DFT results

KRhTe2(10-10) (P-3m1) (10.6 Å thick) was studied in HSE06, where its calculated smallest direct gap equals 0.919 eV.
As measured, undoped HgTe (zincblende, F-43m) has a band gap of 0.0 eV (298 K, zero-gap, direct). Within B1WC, an iron atom occupying a mercury lattice site in HgTe (P3221) (substituted fraction x = 1/12) is found to have a calculated largest energy gap near the Fermi level of 1.203 eV, a calculated E_LUMO − E_HOMO of 1.203 eV, a total spin magnetic moment of the cell of 4 Bohr magnetons and a largest on-site spin moment of 3.460 Bohr magnetons.